First-principles data

1. KMo3O6(PO4)2 (#11): HSE06 calculated minimum direct band gap 2.48 eV
2. Pb2MgTeO6 (#148): HSE06 calculated minimum direct band gap 4.35 eV, calculated band gap with SOC 3.96 eV, calculated minimum direct band gap with spin-orbit coupling 3.96 eV
3. calcium ruthenium fluoride Ca2RuF8 (#12): HSE06 calculated minimum direct band gap 2.92 eV
4. CH4FMgNa3O7P2 (#11): HSE06 calculated minimum direct band gap 6.93 eV, calculated band gap with SOC 6.93 eV